Calculations on monoclinic ordered GeSb2Se0.5Te3.5 (space group #6) with r2SCAN+rVV10 (remark: doubtful: the gap is so narrow that the bands may be inverted) yield a hole conductivity effective mass (directional harmonic mean) of 0.945 mₑ.
With r2SCAN, we obtain for orthorhombic silicon disulfide (space group #20) (remark: doubtful) a hole conductivity effective mass (directional harmonic mean) of 1.997 mₑ.
With PBEsol+D3, we obtain for Cd3ZnTe4 (space group P-43m) a hole conductivity effective mass (directional harmonic mean) of 0.150 mₑ.
Calculations on monoclinic K2PdHg2Cl8 (space group #12) (+3% biaxial strain in the (100) plane) with GLLB-SC (remark: doubtful) yield a hole conductivity effective mass (directional harmonic mean) of 4.289 mₑ.
With r2SCAN, we obtain for tetragonal ZnAc2O4 (space group #139) (+1% biaxial strain in the (001) plane) a hole conductivity effective mass (directional harmonic mean) of 0.711 mₑ, a strain-induced change in total energy of 2.088 meV atom⁻¹ and a mean in-plane stress σ_∥ (positive = tensile) of 2.325 GPa.
With LDA, we obtain for ScPb2TaO6 (space group P21/c) (remark: doubtful) a hole conductivity effective mass (directional harmonic mean) of 0.695 mₑ.
Calculations on BaPb3O4 (space group Cmmm) with r2SCAN+rVV10 (remark: doubtful) yield a hole conductivity effective mass (directional harmonic mean) of 0.162 mₑ.
With HSE06, we obtain for cubic barium aluminum tantalate (space group #225) (remark: doubtful) a hole conductivity effective mass (directional harmonic mean) of 1.184 mₑ.